DFT results

Task: estimate the r2SCAN result for Ag2P7 (silver phosphide) (C2/m, no. 12).
Answer: nearest-neighbour P–P distance 2.17 Å and minimum Ag–P interatomic distance 2.46 Å

Task: estimate the r²SCAN+rVV10 result for tin(II) bromide (P63/m, no. 176).
Answer: minimum Sn–Br interatomic distance 2.81 Å

Task: estimate the r2SCAN result for Ca2AgGa3 intermetallic (Fmmm, no. 69).
Answer: nearest-neighbour Ga–Ga distance 2.56 Å, minimum Ag–Ga interatomic distance 2.64 Å and minimum Ca–Ag interatomic distance 3.19 Å

Q: What does r²SCAN+rVV10 give for C8H14ClN3O4S (P21, no. 4)?
A: The minimum H–Cl interatomic distance is 2.14 Å.

Q: What does r2SCAN give for Ra2CaReO6 (Fm-3m)?
A: The minimum Re–O interatomic distance is 1.92 Å, the minimum Ca–O interatomic distance is 2.31 Å and the minimum Ra–O interatomic distance is 3.00 Å.

Q: What does r²SCAN+rVV10 give for C15H18BrNO4S (P21, no. 4)?
A: The minimum H–O interatomic distance is 1.01 Å, the minimum C–H interatomic distance is 1.08 Å, the minimum C–O interatomic distance is 1.22 Å, the minimum C–N interatomic distance is 1.35 Å, the nearest-neighbour C–C distance is 1.39 Å and the minimum C–S interatomic distance is 1.81 Å.

Task: estimate the r2SCAN result for NdRhIn intermetallic (P-62m, no. 189).
Answer: minimum Rh–In interatomic distance 2.77 Å and minimum Nd–Rh interatomic distance 3.05 Å

Task: estimate the r2SCAN result for Ba3Zn2Ga3 intermetallic (C2/m, no. 12).
Answer: minimum Zn–Ga interatomic distance 2.55 Å, minimum Ba–Zn interatomic distance 3.33 Å and minimum Ba–Ga interatomic distance 3.46 Å

Task: estimate the r2SCAN result for CaCuAs2 (calcium copper arsenide) (Pnma, no. 62).
Answer: minimum Cu–As interatomic distance 2.43 Å, nearest-neighbour As–As distance 2.51 Å and minimum Ca–As interatomic distance 3.03 Å

Task: estimate the r2SCAN result for Ti3Ta2Rh intermetallic (Cmmm, no. 65).
Answer: minimum Ti–Rh interatomic distance 2.65 Å and minimum Ti–Ta interatomic distance 2.72 Å

Q: What does r2SCAN give for La2MgP2 (P4/mbm)?
A: The minimum La–P interatomic distance is 2.89 Å and the minimum Mg–P interatomic distance is 2.92 Å.

Q: What does r2SCAN give for Sc6AlBi2 intermetallic (P-62m, no. 189)?
A: The minimum Sc–Al interatomic distance is 2.80 Å and the minimum Sc–Bi interatomic distance is 3.00 Å.

Q: What does r2SCAN give for Nb6Mn5Fe intermetallic (Immm, no. 71)?
A: The minimum Nb–Mn interatomic distance is 2.64 Å and the minimum Nb–Fe interatomic distance is 2.65 Å.

Task: estimate the r2SCAN result for BiTiGeO6 (P-31c, no. 163).
Answer: minimum Ge–O interatomic distance 1.89 Å, minimum Ti–O interatomic distance 1.95 Å and minimum Bi–O interatomic distance 2.27 Å

Task: estimate the r²SCAN+rVV10 result for AmTe2O5Br (I4/mmm, no. 139).
Answer: minimum Te–O interatomic distance 1.91 Å, minimum Am–O interatomic distance 2.57 Å and minimum Te–Br interatomic distance 3.33 Å

Task: estimate the r²SCAN+rVV10 result for Y4BCl5 (C2/m, no. 12).
Answer: minimum Y–B interatomic distance 2.47 Å and minimum Y–Cl interatomic distance 2.72 Å

Q: What does r2SCAN give for NbCrB2 (niobium chromium boride) (Amm2, no. 38)?
A: The nearest-neighbour B–B distance is 1.80 Å, the minimum Cr–B interatomic distance is 2.24 Å and the minimum Nb–B interatomic distance is 2.33 Å.

Q: What does r2SCAN give for Ce2AgP2N (C2/m, no. 12)?
A: The nearest-neighbour P–P distance is 2.19 Å, the minimum Ce–N interatomic distance is 2.30 Å and the minimum Ag–P interatomic distance is 2.45 Å.

Q: What does r²SCAN+rVV10 give for Ba8As4OF2 (I4/mmm, no. 139)?
A: The minimum Ba–O interatomic distance is 2.54 Å, the minimum Ba–F interatomic distance is 2.58 Å and the minimum Ba–As interatomic distance is 3.25 Å.

Task: estimate the r2SCAN result for Pd6Al2B (palladium aluminum boride) (Fm-3m, no. 225).
Answer: minimum Pd–B interatomic distance 2.04 Å and minimum Pd–Al interatomic distance 2.82 Å

Task: estimate the r2SCAN result for YPdPtSn intermetallic (F-43m, no. 216).
Answer: minimum Pd–Sn interatomic distance 2.93 Å, minimum Y–Pd interatomic distance 2.93 Å and minimum Y–Pt interatomic distance 2.93 Å

Q: What does r²SCAN+U give for Mn6O5F7 (P1, no. 1)?
A: The minimum Mn–O interatomic distance is 1.84 Å and the minimum Mn–F interatomic distance is 1.95 Å.

Task: estimate the r2SCAN result for Sr3Zn2O4Cl2 (I4/mmm, no. 139).
Answer: minimum Zn–O interatomic distance 2.03 Å, minimum Sr–O interatomic distance 2.58 Å and minimum Zn–Cl interatomic distance 2.71 Å

Q: What does r2SCAN give for CaCuAu intermetallic (C2/m, no. 12)?
A: The nearest-neighbour Cu–Cu distance is 2.43 Å, the minimum Cu–Au interatomic distance is 2.59 Å and the minimum Ca–Cu interatomic distance is 3.02 Å.

Task: estimate the r2SCAN result for CaNi5Sn3 intermetallic (Cmcm, no. 63).
Answer: minimum Ni–Sn interatomic distance 2.46 Å, nearest-neighbour Ni–Ni distance 2.47 Å and minimum Ca–Ni interatomic distance 3.12 Å

Task: estimate the r2SCAN result for Ni2RhGe (nickel rhodium germanide) (P21, no. 4).
Answer: minimum Ni–Ge interatomic distance 2.37 Å and minimum Rh–Ge interatomic distance 2.48 Å

Task: estimate the r2SCAN result for CaMgAuGa (Amm2).
Answer: minimum Mg–Au interatomic distance 2.68 Å, minimum Au–Ga interatomic distance 2.73 Å and minimum Ca–Au interatomic distance 2.91 Å

Task: estimate the r2SCAN result for Hf5TiZn4 intermetallic (P4/mmm, no. 123).
Answer: minimum Hf–Zn interatomic distance 2.84 Å and minimum Hf–Ti interatomic distance 2.94 Å

Task: estimate the r2SCAN result for Ta2Ru3Zn (P4/mmm).
Answer: minimum Ta–Ru interatomic distance 2.62 Å and minimum Ru–Zn interatomic distance 2.69 Å

Task: estimate the r2SCAN result for Sc2MnCuGa4 intermetallic (Amm2, no. 38).
Answer: nearest-neighbour Ga–Ga distance 2.49 Å, minimum Cu–Ga interatomic distance 2.51 Å, minimum Mn–Ga interatomic distance 2.52 Å, minimum Sc–Mn interatomic distance 2.81 Å and minimum Sc–Ga interatomic distance 2.84 Å

Task: estimate the r2SCAN result for MoRu3Si2 (molybdenum ruthenium silicide) (P4/mmm, no. 123).
Answer: minimum Ru–Si interatomic distance 2.46 Å and minimum Mo–Ru interatomic distance 2.75 Å

Task: estimate the r2SCAN result for Sc3N2S (P-3m1, no. 164).
Answer: minimum Sc–N interatomic distance 2.21 Å and minimum Sc–S interatomic distance 2.60 Å